First-principles data

formula	symmetry	case	theory	remark	result
Cu3Au-type Pt3In	-	Mo dopant on an In site, site fraction 1/8	DFT (LDA)	doubtful: it includes the strain energy of another functional's geometry	substitution energy E_sub -0.30 eV
Sn3ZnO4	No. 6	-	rVV10	-	electron effective mass 0.36 m_e